DFT results

Within r2SCAN with HSE06 band edges + a polaron self-interaction correction, an yttrium-for-hafnium substitution in Hf1 O4 Zr1 [P-1, triclinic] (ordered alloy) (remark: a charge may not be stable; such peaks were too low in GaN; this method missed its lab check on levels) is found to have a vertical emission energy for radiative electron capture by the 0 state of 3.63 eV.
An aluminum-for-zirconium substitution in O2 Zr1 [P42/nmc, tetragonal] was studied in r2SCAN with HSE06 band edges (remark: such peaks were too low in GaN; this method missed its lab check on levels), where its vertical emission energy for radiative electron capture by the 0 state equals 2.91 eV.
Within r2SCAN with HSE06 band edges + a polaron self-interaction correction, a boron-for-aluminum substitution in normal spinel MgAl2O4 (remark: such peaks were too low in GaN) is found to have a vertical emission energy for radiative electron capture by the +1 state of 3.81 eV.